- Si(100)-(2×1), with one H on each dimer atom, etch step (*Si)SiI3 + I(g) → *Si• + SiI4(g) (I• breaking the last Si-Si back bond; once the site has reacted with 2 HI), 1.18 nm² cell: HSE06-D3(BJ)//r2SCAN+rVV10 with a ωB97M-V cluster correction (remark: not checked against measurements; its electronic state is in doubt; other bonds change too) desorption energy of the product molecule 0.69 eV
- HF2⁻-mediated Si–O bond scission in the SiO2 model cluster SiF3-OSi(OSiH3)3 in water, associative pathway, 3 additional explicit waters, etchant concentration 1 mol/L: PBE0-D3(BJ)/SMD//B3LYP-D4 (remark: this method missed its lab check; the change with temperature is unreliable; rough, as its top isn't a saddle) log10(k_Eyring/s⁻¹) per bond at 80 °C with 1 mol/L etchant 6.5
- CoCl2/SiH4 thermal ALD of CoSi2 (CoCl2 dosed first) on Si-terminated CoSi2(111), doses: 10 Pa for 2 s then 100 Pa for 10 s, with 5 s purges: a mean-field microkinetic model on rev-vdW-DF2 (worse than guessing on published processes) (remark: this model missed its lab check; growth from the precursor alone may be false; some by-products' volatility is assumed; saturation is unsure, as dense layers rebuild the surface; the precursor would condense; the film may be impure; a dose's limit may be the assumed depth at some temperatures; near this end, growth may be false, as a reactant would probably just condense) ALD window lower temperature limit, 50–400 °C scan 125 °C
- B-substituted Ga0.75Sc0.25N in the zinc blende structure, with a B cation site fraction of 16.7%, unstressed, disorder represented by a single Ga28Sc12B8N48 quasirandom cell: HSE06 on r2SCAN+rVV10 geometries (remark: this method missed its lab check) computed energy band gap (counting any defect levels) 2.5 eV
- amorphous In-Zn-O with In:Zn = 2:1, Zn atom (bonded to 4 O; 3.63 Å from the defect) at interstitial H (charge -1; as H on metal; nearest metals In at 1.8 Å, In at 1.9 Å, Zn at 2.9 Å, In at 3.0 Å and Zn at 3.4 Å): r2SCAN (remark: such values missed their lab check; a learned potential made the glass; usually not the lowest form at this charge; the sign means little, as η is near 1) ⁶⁷Zn C_Q 24.1 MHz, asymmetry ηQ of the quadrupole coupling tensor 0.92
- gas-phase dissociation AlMe2(NH2) → AlMe2 + NH2: PBE0-D3(BJ)//ωB97X-D3(BJ) (remark: not checked against measurements) ΔE_diss(0 K) 4.48 eV
- gas-phase dissociation SiMe3Br → SiMe2Br + CH3: PBE0-D3(BJ)//ωB97X-D3(BJ) (remark: not checked against measurements) ΔE_diss(0 K) 3.77 eV
- Na on W's site in amorphous WN, mean over sites: PBEsol on r2SCAN geometries (remark: not checked against measurements; a learned potential made the glass; only 1 site gave a value; sites were chosen for an easy hop of the host's atom) Em (hop into adjacent W vacancy) 0.07 eV, ΔQ relative to W self-diffusion (ΔEm − Eb, vacancy mechanism, Eb > 0 for attraction) -1.36 eV
- single Y atom on free-standing graphene with an O-doped divacancy (4 rim C atoms replaced by O): HSE06+rVV10 on r2SCAN+rVV10 geometries (remark: the same calculation in r2SCAN+rVV10 missed its lab check) binding energy at the most stable site, relative to the free atom (positive = bound) 4.60 eV, ΔETS for atom permeation, referenced to the gas-phase atom -2.89 eV, energy of the lowest-energy site referenced to the adatom on the pristine sheet -2.90 eV, energy at the through-sheet saddle point with respect to an adatom on the defect-free sheet -1.20 eV
- Al1 Pd1 (P2_13, cubic), Pd-rich by 0.2 at.%: PBEsol + dilute-defect thermodynamics (remark: the same calculation in r2SCAN missed its lab check on diffusion in compounds) apparent activation energy for interstitial-mediated diffusion at 300 °C, Pd interstitial, formation plus migration 3.39 eV
- a free-standing (0001) film of 8 cation layers cut from α (corundum, R-3c) Al2O3, indexed on a 4.8 × 4.8 × 13.0 Å cell, with 1 × (O replaced by 2 Cl) on each face per 20 Å² cell: one-shot HSE06 on r2SCAN+rVV10 orbitals and geometries (remark: not checked against measurements; the k-mesh can miss a band edge) EA (bulk band edge, mean of both faces) 2.72 eV
- methylated a-SiO2 (SiOCH model) with 2.8 Si-CH3 and 1.4 OH per nm², RuO4 adsorbed on a full inhibitor layer of bis(dimethylamino)dimethylsilane (bound by SiMe2(NMe2)2 + H* → SiC4H12N* + C2H7N; 0.7 per nm²), surface cell area 1.45 nm², p = 10 Pa: transition-state theory on rev-vdW-DF2//r2SCAN+rVV10 (remark: not checked against measurements; one patch of a glass that a learned potential made; the slab may have a lower form; with estimated vibrations) log10 of the fractional coverage of physisorbed or chemisorbed intact molecules in equilibrium with the gas at 250 °C, not counting reactions -8.3